Within r2SCAN+rVV10, a shorted metal-ferroelectric-metal structure of Pca2_1 Hf0.5Zr0.5O2(111) with Ru(0001) as top and bottom electrodes (6 cation planes thick, ordered alloy, hcp Ru strained to fit the film, abrupt single-domain model, polarization counted from cubic fluorite, polarized from bottom to top, with one added H atom just above cation plane 5 from the bottom (by its place in the cubic fluorite), one per 45 Å², neutral cell) (remark: not checked against measurements) is found to have a formation energy of the added H (relative to H2 at 0 K, uncorrected) of 0.53 eV, a Bader electron transfer from the defect to the bottom electrode atoms of 0.04, a number of electrons donated by the defect to the top electrode's own atoms (Bader analysis) of 0.28 and a Bader charge of the added H of 0.60 e.